Simulation summary

AlB4P5 [R3m] | TM | enthalpy of formation -0.25 eV atom⁻¹
RbAg5 [P6/mmm] | PET-MAD-S 1.6 (machine-learned potential) | enthalpy of formation 0.06 eV atom⁻¹
Ca4Sn2Se5S [C2] | PET-OMAD-S (machine-learned potential) | enthalpy of formation -1.51 eV atom⁻¹
AuRhF4 [Cmmm] | SevenNet-l3i5+D3(BJ) (machine-learned potential) (remark: doubtful: it relaxed to a cell whose proportions differ from the given one's by over 8%) | enthalpy of formation -1.05 eV atom⁻¹